r2SCAN run on Ni at the Σ19 (116)[1-10] symmetric tilt grain boundary in bcc Mo, substituting for Mo, 3.27 solute atoms per nm² finished: shortest Ni–Mo interatomic distance = 2.49 angstrom, Bader charge on the nickel solute = -0.74 e, extra boundary-normal displacement of the grains compared with the clean boundary (positive = expansion) = -0.33 angstrom